rhombohedral ScGa2AlO6 (R3) by PBEsol => ΔH_f -2.6 eV atom⁻¹
AlB2Sb3 (P-6m2) by LDA (remark: doubtful: it includes the strain energy of another functional's geometry) => ΔH_f 0.6 eV atom⁻¹
LiMgPdSn-type MnFeCoGe by PET-OMat-S (machine-learned potential) => ΔH_f -0.2 eV atom⁻¹
monoclinic Pb8S2Se5Te (Pm) by rev-vdW-DF2 (remark: doubtful: the gap is so narrow that the bands may be inverted) => orientationally averaged effective hole mass (harmonic average) 0.128 m_0
monoclinic MgSnSi2O7 (C2) by SevenNet-l3i5 (machine-learned potential) => bulk elastic modulus 150 GPa
hexagonal K5LiSe3 (P-62m) by PBEsol => crystallographic density D_x 2.357 g cm⁻³, avg. NN distance r_NN 2.912 Å, unit-cell parameter a 8.671 Å, c lattice constant 4.754 Å, average of the 3 shortest interatomic distances from the Li site 2.479 Å
monoclinic Be3CdO4 (Pm), +3% equibiaxial strain in (001), other strain components zero by HSE06@PBE => calculated minimum direct band gap 3.306 eV
CuAu-ordered Ga2AsSb (P-4m2) by PBEsol+D3(BJ) => volume per atom 25 Å^3/atom